AsIn3P2 (11-20) surface [P3m1, trigonal], film 4.2 angstroms in thickness
functional: DFT-LDA
surface energy γ: 0.6 J/m2

rhombohedral germanium selenide (11-20) surface, film 21.5 angstroms in thickness
functional: DFT (PBEsol)
surface energy γ: 0.4 J/m2